[PBE0-D3(BJ)] gas-phase reaction Cu(OtBu) → Cu + OtBu: Cu-O bond length to the leaving ligand in the reactant = 1.772 Å, total bond order to the leaving ligand (Wiberg-Mayer analysis) = 0.68, relaxed force constant of the bond that breaks = 282 N/m, Q_Bader(L), L = leaving ligand, reactant geometry = -0.56 e, D_e to unrelaxed fragments = 244 kJ/mol